We ran r2SCANh on pyrochlore Hg<sub>2</sub>O<sub>7</sub>Ta<sub>2</sub> and found that its formation enthalpy is -2.16 eV atom⁻¹.

We ran r2SCAN+U on zircon-type LuO<sub>4</sub>V (space group I4<sub>1</sub>/amd, No. 141) and found that its formation enthalpy is -3.18 eV atom⁻¹.

When ScSbSe3 (space group Pnma) is calculated with r2SCAN+D4, the formation enthalpy is -1.13 eV atom⁻¹.

We ran DFT-r2SCAN on Gd2CF2 (space group P-3m1) and found that its formation enthalpy is -2.59 eV atom⁻¹.

When PbSr<sub>2</sub> (space group P-62m, No. 189) is calculated with DFT-r2SCAN, the formation enthalpy is -0.68 eV atom⁻¹.

When NaNi<sub>2</sub>O<sub>4</sub> (space group Imma, No. 74) is calculated with r2SCAN+U, the formation enthalpy is -1.07 eV atom⁻¹.

We ran DFT-r2SCAN on BiCsO<sub>3</sub> (space group Pm-3m, No. 221) and found that its formation enthalpy is -1.08 eV atom⁻¹.

When Be<sub>3</sub>BrCl<sub>5</sub> (space group Pna2<sub>1</sub>, No. 33) is calculated with HSE06+D3, the formation enthalpy is -1.50 eV atom⁻¹.

We ran r2SCAN+rVV10 on Na2Sn2S3 (space group Cm) and found that its formation enthalpy is -0.89 eV atom⁻¹.

We ran r2SCAN+rVV10 on AcKS<sub>2</sub> (space group R-3m, No. 166) and found that its formation enthalpy is -2.19 eV atom⁻¹.

We ran DFT-r2SCAN on CuSbTe (space group Pnma) and found that its formation enthalpy is -0.08 eV atom⁻¹.

When ZnAs2 (space group Pna21) is calculated with DFT-r2SCAN, the formation enthalpy is -0.22 eV atom⁻¹. Experimentally, ZnAs2 (P21/c) has a formation enthalpy of -7.6 kcal/mol (298 K).

We ran DFT-r2SCAN on W5PtC4 (space group P-6m2) and found that its formation enthalpy is -0.10 eV atom⁻¹.

When Bi<sub>4</sub>O<sub>4</sub>Sb<sub>6</sub>Ta<sub>19</sub>Y<sub>4</sub> (space group P1, No. 1) is calculated with r2SCAN+rVV10, the formation enthalpy is -0.80 eV atom⁻¹.

When CdCu<sub>2</sub>P<sub>8</sub> (space group P-1, No. 2) is calculated with r2SCAN+rVV10, the formation enthalpy is -0.14 eV atom⁻¹.

We ran optB86b-vdW on LaSbTe<sub>3</sub> (space group R3m, No. 160) and found that its formation enthalpy is -0.77 eV atom⁻¹.